Simulation summary

an O vacancy with 2 Al in place of 2 Hf beside it near the interface of monoclinic HfO2(001) on amorphous SiO2 (0.7 Å into the monoclinic HfO2 from interface 1) was studied in HSE06 (remark: one site in one model; a metastable level; this method missed its lab check), where its trap level E_t(+2/+1) above E_V of monoclinic HfO₂ equals 1.39 eV, its trap level E_t(+1/0) above E_V of monoclinic HfO₂ equals 1.21 eV and its trap level E_t(-1/-2) above E_V of monoclinic HfO₂ equals 4.82 eV.